Calculated properties

At the the study of adsorption in HSE06+D4 (starting from r²SCAN's structures) level, a (0001) slab of CuS (cupric sulfide) (P-3m1, trigonal) shows a H adsorption energy (HSE06+D4) of -1.31 eV.

At the r²SCAN+rVV10 level, AgIn3As2S2 (P-4m2) shows a bulk modulus of 61 GPa.

According to r2SCAN, Ba2SrO(O2)2 (I4/mmm, tetragonal) has a ΔHf of -2.3 eV/atom.

According to r2SCAN, the manganese cobalt platinum boride Mn2Co8Pt10B (R-3m, rhombohedral) has a volume of 14 Å3/atom.